Computed values

With RPA@r²SCAN, we obtain for hexagonal boron nitride (relaxed from P63/mmc) an energy of formation of -1.30 eV/atom. In experiments on it, the formation enthalpy is -254.4 kJ/mol (hexagonal, 298 K).

With DFT-PBEsol, we obtain for intermetallic Ru<sub>2</sub>Pt<sub>3</sub> [R-3m] an energy of formation of -0.01 eV/atom.

With MACE-MPA-0 (machine-learned potential), we obtain for C<sub>2</sub>SbZnZr<sub>4</sub> [P-6m2] an energy of formation of -0.71 eV/atom.

With DFT-r2SCAN, we obtain for YNaSTe [Cmmm] an energy of formation of -1.79 eV/atom.

With optB88-vdW, we obtain for intermetallic MgRuGa [I4mm] (remark: doubtful: it includes the strain energy of another functional's geometry) an energy of formation of -0.20 eV/atom.

With DFT-HSE06, we obtain for Cs<sub>3</sub>NaS (cesium sodium sulfide) [Pm-3m] an energy of formation of -0.59 eV/atom.

With r²SCAN+SOC, we obtain for HfZrSnC (hafnium zirconium tin carbide) [P-3m1] an energy of formation of -0.89 eV/atom.

Calculations on AlClIBr [P1] with MACE-MPA-0+D3(BJ) (machine-learned potential) yield an energy of formation of -1.35 eV/atom.

With DFT-r2SCAN, we obtain for ordered LaInSi<sub>0.5</sub>Ge<sub>1.5</sub> [P3m1] an energy of formation of -0.55 eV/atom.

Calculations on intermetallic Hf<sub>3</sub>Zn [P4/mmm] with DFT-HSE06 yield an energy of formation of -0.09 eV/atom.

Calculations on sodium antimony disulfide [R3m] with DFT-PBEsol yield an energy of formation of -0.65 eV/atom.

Calculations on barium yttrium tantalate [C2/m] with DFT (LDA) (remark: doubtful: it includes the strain energy of another functional's geometry) yield an energy of formation of -3.54 eV/atom.

With MS2, we obtain for ordered LuTlS<sub>0.5</sub>Se<sub>1.5</sub> [P3m1] (remark: doubtful: it includes the strain energy of another functional's geometry) an energy of formation of -1.38 eV/atom.

Calculations on intermetallic AgNi<sub>2</sub>In [P6<sub>3</sub>/mmc] with OFR2 yield an energy of formation of 0.06 eV/atom.

Calculations on Cd<sub>2</sub>Mg<sub>5</sub>O<sub>7</sub> (cadmium magnesium oxide) [R3m] with MACE-MPA-0 (machine-learned potential) yield an energy of formation of -2.25 eV/atom.

Calculations on half-Heusler CuMgSb [F-43m] with DFT-r2SCAN yield an energy of formation of -0.34 eV/atom.

Calculations on ScCu5 [F-43m] with DFT-HSE06 yield an energy of formation of -0.15 eV/atom.

Calculations on F<sub>5</sub>KORb<sub>2</sub>Zr [I4mm] with DFT-PBEsol yield an energy of formation of -3.11 eV/atom.

Calculations on MgZnZr6O2 [Fm-3m] with DFT-HSE06 yield an energy of formation of -1.07 eV/atom.

Calculations on ordered AlP<sub>0.25</sub>As<sub>0.75</sub> [Pm] with PBEsol+D3 yield an energy of formation of -0.47 eV/atom.

With DFT-r2SCAN, we obtain for VTa<sub>2</sub>NbC<sub>4</sub> (vanadium tantalum niobium carbide) [P4/mmm] an energy of formation of -0.66 eV/atom.

With rVV10, we obtain for Ba<sub>2</sub>SrMg<sub>2</sub>Sb<sub>4</sub> (barium strontium magnesium antimonide) [C2/m] (remark: doubtful: it includes the strain energy of another functional's geometry) an energy of formation of -0.87 eV/atom.

Calculations on NbRh2Cu [P4/mmm] with DFT-HSE06 yield an energy of formation of -0.52 eV/atom.

Calculations on layered perovskite F<sub>4</sub>MgRb<sub>2</sub> with PET-MAD-S 1.6 (machine-learned potential) yield an energy of formation of -3.39 eV/atom.